In on Sn's site in rutile SnO2 (P42/mnm) (charge -1, atom: Sn with 6 O at 2.03 to 2.08 Å, 3.2 Å from the defect) was studied in r2SCAN ΔSCF (remark: such values missed their lab check, which had only other elements), where its ΔEB(Sn 3d) relative to the perfect crystal equals -0.51 eV, its Sn 3d BE shift due to initial-state effects, relative to the perfect lattice equals -0.52 eV and its final-state contribution to the Sn 3d core-level shift relative to the perfect crystal equals 0.01 eV.